First-principles data

ordered Ga₀.₅Al₀.₅Sb [P2/m, no. 10] | PBE (remark: doubtful: it includes the strain energy of another functional's geometry) | enthalpy of formation: -0.05 eV per atom
ordered In₀.₅Ga₀.₅As [R3̄m, no. 166] | LAK (remark: doubtful) | average vF: 7.441 10⁵ m/s
WReS₂Se₂ [P6̄m2, no. 187] | PBE+D3(BJ) | mean density of states in a window of roughly ±0.2 eV centred on EF: 0.378 states/eV per atom
Cu₄OS [P4̄3m, no. 215], uniaxially strained by +2% along [111] | r²SCAN+rVV10 | elastic strain energy: -0.073 meV/atom | σ_uniaxial (tensile > 0): -0.137 GPa
ordered SnBr₀.₅I₁.₅ [P3m1, no. 156] | LDA (remark: doubtful: it includes the strain energy of another functional's geometry) | enthalpy of formation: -0.87 eV per atom
ScTi₆Sn₆ [P6/mmm, no. 191] | r2SCAN (remark: doubtful: it includes the strain energy of another functional's geometry) | enthalpy of formation: -0.42 eV per atom
molybdenum disulphide, 2D form, uniaxial strain of +1.6% in the sheet plane, transverse to the shortest primitive vector | PBEsol | ionization potential (IP): 5.97 eV
ordered Mg₀.₅Hg₀.₅WO₄ [P2, no. 3] | PBEsol | atomic volume: 12.0 Å³/atom